First-principles data

[DFT-r2SCAN] Ir3Ga4 in R-3m: density of states at the Fermi level = 0.44 per eV per atom
[r2SCAN+rVV10] AsPtTe2Y4 in P2/m, no. 10: density of states at the Fermi level = 0.58 per eV per atom
[DFT-r2SCAN] CrNa3S6Ti2 in C2/m, no. 12: density of states at the Fermi level = 0.31 per eV per atom
[DFT-r2SCAN] PdTi2 in Cmcm, no. 63: density of states at the Fermi level = 0.80 per eV per atom
[DFT-r2SCAN] CuGaSc4Zn2 in R-3m, no. 166: density of states at the Fermi level = 0.66 per eV per atom
[DFT-r2SCAN] SrRhPtGe2 in P4/nmm: density of states at the Fermi level = 0.39 per eV per atom
[DFT-r2SCAN] Fe2MnAl in P4mm: density of states at the Fermi level = 0.67 per eV per atom
[DFT-r2SCAN] GaMgRh4Sc2 in R-3m, no. 166: density of states at the Fermi level = 0.34 per eV per atom
[DFT-r2SCAN] Nb3Pt4Ga2 in C2/m: density of states at the Fermi level = 0.31 per eV per atom
[DFT-r2SCAN] AgAl3Sc2 in Fmmm, no. 69: density of states at the Fermi level = 0.60 per eV per atom
[DFT-r2SCAN] CeAmIn6 in P4/mmm: density of states at the Fermi level = 0.51 per eV per atom
[DFT-r2SCAN] MgRu2Si2 in I4/mmm: density of states at the Fermi level = 0.19 per eV per atom
[DFT-r2SCAN] HfN4ScY2 in P2/m, no. 10: density of states at the Fermi level = 0.14 per eV per atom
[DFT-r2SCAN] CuNiZn2 in Pmmn, no. 59: density of states at the Fermi level = 0.37 per eV per atom
[DFT-r2SCAN] lambda-Fe2Mo: density of states at the Fermi level = 0.70 per eV per atom
[DFT-r2SCAN] WRh2Cu in Pmmn: density of states at the Fermi level = 0.42 per eV per atom
[DFT-r2SCAN] HfNbP2Si2 in P4mm, no. 99: density of states at the Fermi level = 0.23 per eV per atom
[DFT-r2SCAN] Ni2Pt8Rh in P-1, no. 2: density of states at the Fermi level = 1.10 per eV per atom
[DFT-r2SCAN] Cd4Ce6Pd13 in Im-3m, no. 229: density of states at the Fermi level = 0.41 per eV per atom
[DFT-r2SCAN] In9Mg11Pt4 in Cmmm, no. 65: density of states at the Fermi level = 0.31 per eV per atom
[DFT-r2SCAN] Pt5Rh6Ru in Immm, no. 71: density of states at the Fermi level = 1.41 per eV per atom
[DFT-r2SCAN] Ir2K3MgO9 in P6_3/mmc, no. 194: density of states at the Fermi level = 0.19 per eV per atom
[DFT-r2SCAN] Ge7Ru3 in Im-3m, no. 229: density of states at the Fermi level = 0.42 per eV per atom
[DFT-r2SCAN] AsGe2La4 in I-42d, no. 122: density of states at the Fermi level = 0.87 per eV per atom